Calculated properties

Ni5GaBi (space group P4/mmm); r²SCAN; ε$_{1}$ at 633 nm: -12; imaginary part of the dielectric function at 633 nm: 20
Ag$_{2}$ZnPdF$_{6}$ (space group P2$_{1}$/c); r²SCAN; shear modulus: 16.8 GPa; modulus of elasticity: 46.7 GPa; Poisson ratio (ν): 0.39; ρ: 6.21 g/cm³; bulk modulus: 62.6 GPa; elastic anisotropy index Aᵁ: 2.3
CsBa$_{2}$Zn$_{2}$F$_{9}$ (space group R3m); r²SCAN; 2p-projected electron count per F site in the occupied bands: 5.8; centroid of the occupied F 2p PDOS (E$_{VBM}$ = 0): -2.10 eV
V$_{2}$CoPt$_{2}$ (space group C2/m); r²SCAN; formation energy from the elements: -0.43 eV atom⁻¹
ScPdZnGa (space group F-43m); r²SCAN; ε$_{1}$ at 633 nm: -11; imaginary part of the dielectric function at 633 nm: 18
Gd2TiO5 (space group P21/c); r²SCAN; m$_{e}$* at 21° from [101]: 2.1 m_e; m$_{e}$* at 3° from [10−1]: 3.6 m_e; electron mass parallel to the b-axis: 6.6 m_e
Y$_{2}$Pd$_{3}$AgGe$_{4}$ (space group P-4m2); r²SCAN; reflectance at 450 nm: 42 %; reflectance at 550 nm: 47 %; reflectance at 633 nm: 59 %; reflectance at 650 nm: 59 %
CaScPt (space group P4/nmm); r²SCAN; average net Bader charge per Ca atom: 1.35 e; average net Bader charge per Sc atom: 1.48 e; average net Bader charge per Pt atom: -2.82 e